Simulation summary

argutite (GeO2), N incorporated on the O sublattice, charge -1 / DFT (PBEsol) / separation between the nitrogen atom and each of its 3 nearest germanium atoms 1.84 angstrom / N–Ge bond-stretching force constant (3 nearest Ge neighbours) 15.7 eV/Å² / distance between N and its nearest O neighbour 2.48 angstrom / N–O stretching force constant for the nearest O atom 6.6 eV/Å²